Calculated properties

Ru2Al3 intermetallic (space group I4/mmm), bound He–vacancy pair, with the vacancy on the Al site,, the lowest of the inequivalent Al sites, He next to 9 Al and 5 Ru by r2SCAN+rVV10 on rescaled r2SCAN geometries (remark: not checked against measurements) => binding energy of interstitial He to the vacancy (positive if they attract, without zero-point energy) 2.63 eV, binding energy of interstitial He to the vacancy (positive if they attract, with zero-point energy from r2SCAN) 2.65 eV